Computed values

Calculations on SF₄ adsorbed on silicon (100)-(2×1) terminated with one Cl per dimer atom (coverage 0.85 per nm², intact) with r2SCAN+rVV10 (remark: not checked against measurements; at best metastable, as a reacted form is lower in r2SCAN+rVV10) yield an E_ad (negative values indicate attraction to the surface) of -0.24 eV.
With harmonic transition-state theory on RPBE//rev-vdW-DF2, we obtain for the reaction Ru(cod)* → Ru* + cod* on Ru(0001) (cod: 1,5-cyclooctadiene) (remark: DFT didn't follow the whole path) a log10(k_f/s⁻¹) at 200 °C of -3.3, a log10(k_f/s⁻¹) at 300 °C of -0.5, a log10(k_f/s⁻¹) at 400 °C of 1.5 and a log10 k_b (s⁻¹ per site, unit coverages) at 300 °C of 5.2.
Calculations on an O atom (bonded to 1 In and 2 Zn; 2.65 Å from the defect) at an O vacancy holding two H (charge +2; as one H on metal and a hydroxyl; the missing O was bonded to 2 In and 1 Zn; nearest metals In at 2.0 Å, Zn at 2.5 Å, Zn at 2.8 Å, Zn at 3.7 Å and Ga at 4.0 Å) in low-density non-crystalline InGaZnO₄ (mass density 4.75 g/cm³) with HSE06 on r2SCAN geometries (remark: such values missed their lab check; a learned potential made the glass; includes a lasting rearrangement of the glass) yield a C_Q (e²qQ/h) of ¹⁷O of 5.35 MHz.
Calculations on Li replacing Ga in GaN (charge -1, spin 1/2, about C3v symmetry, nucleus: Ga with 4 N at 1.94 to 1.95 Å, 4.37 Å from the atom with the most spin, mean of 6 alike) with r2SCAN on HSE06 geometries yield a nuclear quadrupole coupling constant (NQCC) of gallium-69 of 2.29 MHz and a net spin within the atom's Voronoi cell of 0.001 electrons.
With DFT-r2SCAN, we obtain for the Σ11 (77-1)/(-5-57)[1-10] asymmetric tilt grain boundary in fcc Al (remark: this method missed its lab check) a GBE of 0.544 J m-2 and a V_xs/A of 0.34 Å.
Calculations on the aqueous reaction H7F2N3Si3 (SMILES F[Si]1(F)N[SiH2]N[SiH2]N1) + H2O → SiF2(OH)(NHSiH2NHSiH2NH2) (undissociated molecules at 1 mol/L in pure water, no explicit solvent) with ωB97M-V/C-PCM//B3LYP-D4 (remark: checked against only a few measurements) yield a reaction free energy at 25 °C of -32.3 kJ mol⁻¹.
Calculations on Si impurity replacing Hf at the 180° DW on (010) in the polar o-phase (Pca2_1) of HfO₂ (with the tetragonal pattern kept and the polar layers in register, at -1% biaxial strain across the polar axis, charge 0, defect at (0, 0, 0) of the non-polar parent's cell, one defect per 53 Å² of wall, wall moving with oxygen staying in its cation tetrahedron) with PBEsol on r2SCAN+rVV10 geometries (remark: not checked against measurements) yield a domain-wall motion barrier without the defect, for the same wall area of 0.182 eV.
With HSE06-D3//r2SCAN+rVV10, we obtain for WF₆ on hydroxyl-covered wurtzite ZnO(0001), bridging OH density 5.6 nm⁻² (coverage 0.92 per nm², intact) (remark: not checked against measurements; the slab has an unscreened polarization field; a bond of the surface opens) an E_ad (negative values indicate attraction to the surface) of -3.28 eV.
With RPBE//rev-vdW-DF2, we obtain for dissociation of adsorbed C₂H₅ into C₂H₄* and H* on Al-terminated Al₃Ta(110) a forward barrier E_a,fwd, referenced to the adsorbed reactant of 1.33 eV.
With DFT-r2SCAN, we obtain for an O atom (bonded to 2 In and 2 Zn; 3.88 Å from the defect) at interstitial H (charge -1; as H on metal; nearest metals In at 1.8 Å, In at 1.9 Å, Ga at 2.7 Å, Ga at 3.2 Å and In at 3.4 Å) in amorphous indium gallium zinc oxide with an atomic ratio of In:Ga:Zn = 2:2:1 (remark: such values missed their lab check; a learned potential made the glass; usually not the lowest form at this charge) a C_Q (e²qQ/h) of ¹⁷O of 1.58 MHz and a quadrupolar asymmetry of 0.40.
Calculations on P21/c-phase Hf₀.₅Zr₀.₅O₂ doped with calcium (3.12% of cations), with oxygen vacancies on 1.56% of oxygen sites for charge compensation and on another 1.56% without compensation (stress-free, one quasi-random Zr16Hf15CaO62 cell) with r2SCAN+rVV10 yield an average Bader charge per Ca atom of 1.57 e, an average Bader charge per Hf atom of 2.70 e, an average Bader charge per Zr atom of 2.62 e and an average Bader charge per O atom of -1.35 e.
Calculations on Ir₃Si₅ (P2₁/c) with RPBE//rev-vdW-DF2 yield a formation energy of -0.60 eV atom⁻¹.
With RPBE on rescaled r2SCAN geometries, we obtain for AlRh (Pm3̄m) (remark: not checked against measurements) a bulk ballistic conductance per unit area along [111] at 300 K of 0.427 ×10¹⁵ S/m².
Calculations on the gas-phase silylation Si(CH3)3(N(CH3)2) + Si2H6 → CH3Si(CH3)2SiH3 + SiH3N(CH3)2 with PBE0-D3(BJ)//ωB97X-D3(BJ) (remark: not checked against measurements) yield an enthalpy of reaction at 298 K of 13.9 kJ mol⁻¹.
Calculations on breakdown of BH₂N(CH₃)₂ already adsorbed on molybdenum (111) into N(CH₃)₂* and BH₂* with rev-vdW-DF2 (remark: not checked against measurements) yield a reaction energy at infinite separation of the adsorbed species of -0.28 eV.
Calculations on Si_Ti at the (111) CTB with a cation twin plane in NTi (Fm3̄m) with DFT-r2SCAN (remark: not checked against measurements; the reference site may not be converged) yield a ΔE_seg (site adjacent to the fault plane, nearest position, negative = segregation favored) of 1.730 eV, a minimum segregation energy among sites near the fault, negative if attractive of -0.206 eV and a Δγ per 1% of sites (dilute random solution estimate) of 23.8 mJ/m².
With HSE06 ΔSCF on r2SCAN+rVV10 geometries, we obtain for a surface Hf atom (bonded to 6 O, and to Cl of the adsorbate; 1.6 Å below the adsorbate-free surface's top heavy atom) beside the adsorbed product of the step O-H* + HfCp2Cl2 → O-Hf(C5H5)2Cl* + HCl on hydroxylated monoclinic HfO₂ (1̄11) facet with 2.3 terminal OH and 2.3 μ-OH groups per nm² (coverage 0.76 per nm²) (remark: its lab check passed, but had no case like this; the product may have lower forms; less sure for a transition metal in a compound) a ΔBE(Hf 4f7/2) vs. the substrate peak of 0.28 eV.
With CCSD(T)//ωB97X-D3(BJ), we obtain for gaseous N2F4 (name: tetrafluorohydrazine) (remark: not checked against measurements) an adiabatic EA with the anion optimized to a complex of weakly interacting fragments of 1.90 eV and a VDE (fragmented anion, loosely held together) of 4.94 eV.
Calculations on the reaction in water in which H₂O₂, acting with the H₃O⁺ cation, oxidizes the Ge–Si bond of GeH₂(SiH₃)-SiH₃ (a molecular model of SiGe) (3 further explicit waters, etchant at 1 mol/L, its parts already together, one-step oxidation) with PBE0-D3(BJ)/SMD//B3LYP-D4 (remark: this method missed its lab check; ωB97M-V's barriers for Ge and SiGe are far above those from measured etch rates) yield an overall free-energy barrier ΔG‡ (25 °C, largest climb from the reactants or any earlier minimum) of 121.3 kJ mol⁻¹ and a log10 of the Eyring rate constant per bond (s⁻¹) at 25 °C and 1 M preassociated etchant of -8.5.
With transition-state theory on RPBE with r2SCAN+rVV10's prefactor, we obtain for an individual Hf atom on the (100) surface of Cu (remark: the same calculation in r2SCAN+rVV10 missed its lab check on barriers; the prefactor is assumed, and may be tenfold off) a surface exchange rate per path for the adatom at 25 °C of 840 s⁻¹, a surface exchange rate per path for the adatom at 100 °C of 63000 s⁻¹, a surface exchange rate per path for the adatom at 250 °C of 8.7e+06 s⁻¹ and a surface exchange rate per path for the adatom at 400 °C of 1.3e+08 s⁻¹.
Calculations on a parallel bilayer of MoS2 sliding from AbA BcB to AbA CaC stacking (under a vertical pressure of 2 GPa, sites lettered from the bottom, anions in capitals) with DFT (LDA) (remark: not checked against measurements) yield a 2D elastic stiffness constant C11 of the monolayer of 146.7 N/m and a 2D elastic stiffness constant C12 of the monolayer of 33.5 N/m.
Calculations on P42/nmc Hf₀.₅Zr₀.₅O₂ containing 6.25 cation% Sn and non-compensating O vacancies on 1.56% of the O sublattice (stress-free, one quasi-random Hf15Zr15Sn2O63 cell) with DFT-HSE06 (remark: not checked against measurements; the tetragonal cell is distorted, and is tetragonal only on average) yield a theoretical band-gap energy (counting any defect levels) of 4.04 eV.
Calculations on the gas-phase dissociation Co(iPr-amd)⁺ → Co⁺ + iPr-amd (iPr-amd: N,N'-diisopropylacetamidinato) with ωB97M-V//ωB97X-D3(BJ) (remark: not checked against measurements) yield a 0 K dissociation energy of 4.67 eV.
With HSE06-D3(BJ)//r2SCAN+rVV10, we obtain for the reaction Hf(NO3)4 → Hf(NO3)3* + NO3* on amorphous MoO₃, OH coverage 4.1 nm⁻² (native MoOx model) (1.46 nm² cell) (remark: not checked against measurements; one patch of a glass that a learned potential made) a reaction energy from the separated reactants to the adsorbed products of 0.49 eV.
With HSE06 ΔSCF on r2SCAN geometries, we obtain for an O atom (neighbours Ga at 1.88 Å (which has 4 O), Ga at 1.90 Å (4 O), In at 2.13 Å (5 O); 2.63 Å from the defect) at interstitial H (charge -1; as H on metal; nearest metals In at 1.9 Å, Ga at 2.4 Å, In at 2.6 Å, Ga at 2.9 Å and In at 3.0 Å) in amorphous In-Ga oxide (In:Ga = 2:1) (remark: not checked against measurements; a learned potential made the glass; usually not the lowest form at this charge; without the cell's charged background, about 0.2 eV higher per unit of positive charge) an O 1s chemical shift in binding energy, referenced to the average of all O sites in the defect-free film of 0.07 eV.
Calculations on Se_int inside the layer in free-standing GaSe monolayer with DFT-HSE06 (remark: not checked against measurements) yield an E_f(q = 0), referenced to bulk Se of 0.60 eV, a defect formation energy in the neutral charge state, Ga-rich limit of 2.02 eV and a defect formation energy in the neutral charge state, Se-rich limit of 0.60 eV.
Calculations on Al(Me-amd)(C₂H₅)* → Al(C₂H₅)* + Me-amd* on Al/Co-terminated CoAl(110) (Me-amd: N,N'-dimethylacetamidinate) with r2SCAN+rVV10//rev-vdW-DF2 (remark: the same calculation in rev-vdW-DF2 missed its lab check; the slab's lower magnetic state isn't used) yield a forward barrier E_a,fwd, referenced to the adsorbed reactant of 0.17 eV.
Calculations on an O atom (bonded to 3 Ga; 2.78 Å from the defect) at interstitial H (charge -1; as H on metal; nearest metals Ga at 1.7 Å, Ga at 2.0 Å, Ga at 2.5 Å, Zn at 2.9 Å and Ga at 3.1 Å) in amorphous Ga-Zn oxide (Ga:Zn = 5:1) with DFT-r2SCAN (remark: such values missed their lab check; a learned potential made the glass; usually not the lowest form at this charge) yield a C_Q (e²qQ/h) of ¹⁷O of 6.17 MHz and a quadrupolar asymmetry of 0.46.
Calculations on the reaction N-H* + AlEt3 → N-AlEt2* + C2H6 (first ligand exchange) on β-Si3N4(0001) with 6.0 NH2 and 6.0 NH per nm² (1.50 nm² cell) with ωB97M-V//r2SCAN+rVV10 (remark: r2SCAN+rVV10 missed its lab check on barriers) yield an activation energy from the adsorbed state of 1.34 eV, an energy of the transition state above the separated reactants of -0.29 eV and an E_a,rev (from adsorbed products) of 1.43 eV.
With LAK with a full core hole on r2SCAN geometries, we obtain for an O atom (neighbours Ga at 1.84 Å (which has 4 O), Ga at 1.88 Å (4 O), Zn at 1.98 Å (4 O); 3.63 Å from the defect) at an O vacancy (charge 0; the missing O was bonded to 2 Ga and 1 Zn; nearest metals Ga at 1.3 Å, Ga at 1.3 Å, Zn at 3.0 Å, Zn at 3.0 Å and Zn at 3.5 Å) in amorphous indium gallium zinc oxide with an atomic ratio of In:Ga:Zn = 1:3:6 (1 eV broadening, energy scale calibrated to ZnO's measured peak) (remark: such values missed their lab check; a learned potential made the glass; includes a lasting rearrangement of the glass) an O K-edge absorption onset at a cross section of 0.25 Mb of 532.63 eV, an E_centroid (O K-edge XAS, 528–548 eV) of 538.72 eV, an O K-edge XANES peak energy (peak 1 of 3) of 534.7 eV, a position of the 2nd of 3 oxygen K-edge absorption peaks of 537.5 eV and an oxygen K-edge NEXAFS peak position (3rd peak out of 3) of 546.2 eV.
Calculations on the reaction Rh(C2H4)(Cp)* → Rh(Cp)* + C2H4* on Rh(211) with rev-vdW-DF2 (remark: this method puts whole depositions too far uphill) yield a reaction energy at infinite separation of the adsorbed species of -0.78 eV.
Calculations on an O atom (bonded to 1 In and 2 Ga; 2.75 Å from the defect) at an O vacancy holding two H (charge 0; as two H on metals; the missing O was bonded to 1 In, 2 Ga and 1 Zn; nearest metals Ga at 1.8 Å, Ga at 2.1 Å, In at 2.1 Å, Zn at 2.6 Å and Zn at 3.6 Å) in amorphous indium gallium zinc oxide with an atomic ratio of In:Ga:Zn = 1:2:1 with LAK on r2SCAN geometries (remark: such values missed their lab check; a learned potential made the glass) yield a C_Q (e²qQ/h) of ¹⁷O of 5.74 MHz.